| formula | space group | case | method | ΔEf [eV per atom] |
|---|---|---|---|---|
| BaSrHfSnO6 | R-3m | 2 + 2 superlattice | SevenNet-0 (machine-learned potential) | -2.83 |